formula, space group, theory, computed band gap [eV]
NiSiAs, F-43m, DFT-r2SCAN, 0.0
ordered Hf0.5Zr0.5O2, "Pc, No. 7", DFT-PBE, 4.0